{"formula": "RbFe(CO₃)₂", "sg": "R-3, No. 148", "xc": "r2SCAN+U", "maximum local magnetic moment [μB]": 4.06, "saturation magnetisation μ_0M_s [T]": 0.00, "energy of the lowest non-ferromagnetic order relative to the ferromagnetic state [meV per magnetic atom]": -17}
{"formula": "Ni₃Mo₈N₁₂", "sg": "P-31m, No. 162", "case": "element: Mo", "xc": "r²SCAN", "mean Mo 3d5/2 core-level shift due to screening [eV]": 0.08}
{"formula": "Fe2HfSe4", "sg": "P-1", "xc": "r2SCAN+rVV10", "maximum local magnetic moment [μB]": 3.20, "saturation magnetisation μ_0M_s [T]": 0.02, "energy of the lowest non-ferromagnetic order relative to the ferromagnetic state [meV per magnetic atom]": -254}
{"formula": "MoPNSe₃", "sg": "C2/m, No. 12", "xc": "r2SCAN+rVV10", "cell volume per atom [Å3/atom]": 20}
{"formula": "YFeAl2", "sg": "Cmcm", "xc": "r²SCAN", "magnetic moment [μ_B/atom]": 0.5}
{"formula": "YMoO3", "sg": "Pnma", "xc": "r²SCAN", "incompressibility [GPa]": 191}
{"formula": "BiSbS", "sg": "P-3m1", "xc": "r2SCAN+rVV10", "theoretical density [g/cm3]": 7.02, "energy relative to competing phases [meV/atom]": 31, "cohesion energy [eV/atom]": 3.03, "density of states at the Fermi energy [per eV per atom]": 0.10}
{"formula": "Y₂SnBi", "sg": "Cmcm, No. 63", "xc": "r²SCAN", "magnetic moment [μ_B/atom]": 0.0}
{"formula": "BaMgGeTe₄", "sg": "I-4, No. 82", "xc": "r2SCAN+rVV10", "cell volume per atom [Å3/atom]": 36}
{"formula": "YScAl2O6", "sg": "Pmc21", "xc": "r²SCAN", "cell volume per atom [Å3/atom]": 10}
{"formula": "Y₄ZrSi", "sg": "Pbcm, No. 57", "xc": "r²SCAN", "theoretical density [g/cm3]": 4.62, "energy relative to competing phases [meV/atom]": 60, "cohesion energy [eV/atom]": 4.79, "density of states at the Fermi energy [per eV per atom]": 0.73}
{"formula": "Co3Ni", "sg": "I4/mmm", "case": "(112) surface", "xc": "r²SCAN", "surface energy σ [J m-2]": 2.3}